DFT results

Task: estimate the r2SCAN+rVV10 result for a rearranged configuration of clean monoclinic ZrO2(001) after HCl adsorption at 11.2 molecules/nm² (surface area of 1.07 nm² per cell) (remark: a rebuilt layer, which a real surface needn't reach; from a provisional projection).
Answer: mean H-O ICOHP for added H bonded to 1 O -9.02 eV and average covalent bond order ICOBI between H and O for newly added H bonded to 1 O 0.73

Task: estimate the r2SCAN+rVV10 result for initially bare tetragonal SrTiO3(001), SrO-ended, after adsorbing 0.8 HF per nm² (1.21 nm² cell) (remark: from a provisional projection).
Answer: mean H-O ICOHP for added H bonded to 1 O -9.58 eV and average covalent bond order ICOBI between H and O for newly added H bonded to 1 O 0.72